Computed values

LuAlF₆ (P3̄1c) was studied in DFT-r2SCAN, where its net magnetization equals 0.00 μB/atom.
Within DFT-r2SCAN, ZrTa₃N₂ (P31m) is found to have a net magnetization of 0.00 μB/atom.
dititanium trioxide (C2/c) was studied in r2SCAN+U+rVV10, where its density equals 4.49 g/cc. Experimentally, Ti2O3 (hexagonal, R-3c) has a density of 4.6 g/cm³ (theoretical density).
Within DFT-r2SCAN, Ba₂LuNbO₆ (I4/m) is found to have a calculated band gap Eg of 3.48 eV.